Computed values

Within r²SCAN, Al2B2N2SbAs (Cm) is found to have a mean distance from the Al site to its 3 nearest neighbours of 1.975 Å.